DFT results

When Pt at the Au position (site 3 of 4) in PdAu9Ag2 [P4/mmm] (1 out of 36) is calculated with PBEsol, the energy of substitution is 0.19 eV.
When Pb at the Cd position in stannite Cu2CdGeTe4 (1 out of 5) is calculated with r²SCAN (remark: doubtful), the energy of substitution is 0.77 eV.
We ran r²SCAN on O substituting for S (next to 1 In, 1 Mg and 2 Sc) in MgScInS4 [Imma] (1 in 16) and found that its energy of substitution is -1.30 eV.
We ran r²SCAN+SOC on Sb at the Si position (8-fold site) in Sc2Pt4AlSi3 [P-4m2] (1 out of 12) and found that its energy of substitution is 1.09 eV.
When Se at the Te position (next to 3 Ag and 1 Te) in Ag2Te2S [P-1] (1 out of 12) is calculated with LDA (remark: doubtful: it includes the strain energy of another functional's geometry), the energy of substitution is -0.07 eV.
When Hf at the Ca position in CaScSe2 [P4/mmm] (1 out of 8) is calculated with HSE06 (remark: doubtful: it includes the strain energy of another functional's geometry), the energy of substitution is 2.12 eV.
We ran HSE06 on Zr at the Ta position in TaNb2Al [P4/mmm] (1 out of 8) and found that its energy of substitution is 0.52 eV.
When Te substituting for Br in NaBrF2 [P63/mmc] (1 in 8) is calculated with PBEsol (remark: doubtful: the cell's symmetry or starting geometry may have kept it from a lower structure), the energy of substitution is 0.45 eV.
When Mn substituting for Si (next to 2 Ge and 2 Sn) in Sn3Ge3Si2 [Pmm2] (1 in 8) is calculated with r²SCAN+rVV10, the energy of substitution is 0.82 eV.
We ran HSE06 on Li at the Au position in ZrAuAl2 [P4/mmm] (1 out of 8) and found that its energy of substitution is 0.98 eV.
We ran optB88-vdW on C at the N position in cubic boron nitride (1 out of 27) (remark: doubtful: it includes the strain energy of another functional's geometry) and found that its energy of substitution is 4.98 eV.
When Bi at the Se position (site 2 of 3) in SnPSe3 [P21/c] (1 out of 24) is calculated with r²SCAN, the energy of substitution is 1.32 eV.